Simulation summary

| Crystal | Space group | Case | Functional | Remark | Result | experimental value |
|---|---|---|---|---|---|---|
| SiO₂ | #182 | - | HSE06 | - | calculated widest band gap in the vicinity of the Fermi level 7.333 eV; calculated gap between the highest occupied and lowest unoccupied levels 7.333 eV | SiO2 (phase not stated): band gap = 9.0 eV (indirect) |
| Sr3Pd2As3 | Cmcm | - | r2SCAN+rVV10 | - | average DOS within approximately ±0.4 eV of the Fermi level 0.351 states/eV per atom | - |
| ordered Sn₀.₅Ge₀.₁₂₅Si₀.₃₇₅ | #38 | point defect Al_Ge, 1 out of 4 | LDA | doubtful: it includes the strain energy of another functional's geometry | substitution energy E_sub 0.54 eV | - |
| MgCd3O4 | Pmmm | - | PBEsol | - | cell volume per atom 12.3 Å3/atom | - |
| VNbHf₂N₄(0 1 0) surface | #8 | film 4.7 angstroms in thickness | PBEsol | - | average DOS within approximately ±0.2 eV of the Fermi level 0.651 states/eV per atom | - |
| SnNi₆Hf | #123 | point defect Cd_Sn, 1 out of 4 | HSE06 | doubtful: the average over energy may be far from the value at the Fermi level itself, and can even change the other way | average DOS within approximately ±0.4 eV of the Fermi level 0.291 states/eV per atom | - |
| BaIrO3 | P63mc | (10-10) surface, 9.9 Å film | r2SCAN | - | surface energy γ 0.55 J/m^2 | - |
| orthorhombic TaLaO₄ | - | point defect Mo_La, 1 out of 4 | r2SCAN | - | total spin magnetic moment of the cell 3 Bohr magnetons; highest spin moment of any atom 2.465 Bohr magnetons | - |
| Ga₄Cu₃IrSr₂ | #115 | neutral point defect Xeᵢ, 30-atom host supercell, chemical potentials taken from the elemental phases | SevenNet-l3i5 (machine-learned potential) | - | defect formation energy 4.02 eV | - |
| IrTiGe | #187 | point defect Ga_Ge, 1 out of 12 | PBEsol | - | average DOS within approximately ±0.4 eV of the Fermi level 0.628 states/eV per atom | - |
| Li2NbO3 | C2/m | Mg substituting for Li (site 3 of 3), 1 in 12 | r2SCAN | - | calculated widest band gap in the vicinity of the Fermi level 2.207 eV; calculated gap between the highest occupied and lowest unoccupied levels 0.198 eV | - |
| InPd₅Ge | #123 | point defect Li_Pd (12-fold site), 1 out of 20 | rev-vdW-DF2 | doubtful: it includes the strain energy of another functional's geometry | substitution energy E_sub -0.50 eV | - |
| Sn₄Rh(1 1 0) surface | #142 | film 6.6 angstroms in thickness | r2SCAN+D3(BJ)-ATM | - | work function 4.43 eV | - |
| ReLaK₂N₄(1 0 0) surface | #82 | film 15.2 angstroms in thickness | r2SCAN | - | surface energy γ 0.27 J/m^2 | - |
| Pd₃Ti₂ZrGeSi₂ | #8 | - | optPBE-vdW | doubtful | CBM effective mass 1.03 m₀ | - |
| Cu₆LaSi₂ | #123 | - | PBEsol | - | incompressibility 131 GPa | - |
| SnHf₂S₅Se | - | neutral point defect Se_S (site 2 of 5) in a sheet, 27 atoms per supercell | r2SCAN | doubtful | conduction band minimum below the vacuum level 5.44 eV | - |
| Sc2In3N5 | R3m | neutral In vacancy (site 1 of 3), 30-atom cell, from the pure elements | PBEsol | - | defect formation energy 6.49 eV | - |
| Cr₂WV | #123 | point defect Zr_W, 1 out of 8 | LDA | doubtful: it includes the strain energy of another functional's geometry | substitution energy E_sub 1.04 eV | - |
| HfMoGe | Pnma | (001) surface, 16.5 Å film | optB86b-vdW | - | work function 4.49 eV | - |
| GaCu₂PdSc₄(10-10) surface | #166 | film 6.6 angstroms in thickness | HSE06 | - | average DOS within approximately ±0.2 eV of the Fermi level 0.487 states/eV per atom | - |
| ZnPt₅(1 0 1) surface | #123 | film 10.7 angstroms in thickness | HSE06 | doubtful | average DOS within approximately ±0.2 eV of the Fermi level 0.688 states/eV per atom | - |
| BiLi₂NaBr₆ | #146 | neutral point defect Vac_Li (site 2 of 2), 40-atom host supercell, chemical potentials taken from the elemental phases | HSE06 | doubtful: it includes the strain energy of another functional's geometry | defect formation energy 4.45 eV | - |
| Ni8Ge | I4/mmm | Fe substituting for Ni (next to 1 Ge and 11 Ni), 1 in 24 | PBEsol | - | substitution energy E_sub -0.16 eV | - |